crystal, case, method, remark, result
hydrogen-terminated silicon (111) surface (one H per topmost atom) after replacing 7.8 hydrogen atoms per square nanometer with chlorine, "recoil ejection of Cl from the surface, outward normal impulse on an outermost chlorine atom bound to 1 surface silicon atom, 1.15 nm² simulation cell at 0 K", r2SCAN molecular dynamics, not checked against measurements, "outward kinetic energy of the emitted chlorine atom far from the surface, estimated for a recoil of 4.972 eV 0.15 eV; outward kinetic energy of the emitted chlorine atom far from the surface, estimated for a recoil of 5.934 eV 1.33 eV"
"α-cristobalite SiO2(101) with 4.9 single silanols per nm², then modified (added HCl: 1.2 per nm²)", "recoil ejection of Cl from the surface, kick along the outward normal to the Cl atom, which has no covalent bonds to the surface and is outermost, 1.63 nm² cell at 0 K", r2SCAN molecular dynamics, not checked against measurements, "outward kinetic energy of the emitted chlorine atom far from the surface, estimated for a recoil of 6.161 eV 0.05 eV; outward kinetic energy of the emitted chlorine atom far from the surface, estimated for a recoil of 6.5 eV 0.39 eV; outward kinetic energy of the emitted chlorine atom far from the surface, estimated for a recoil of 8.202 eV 2.11 eV"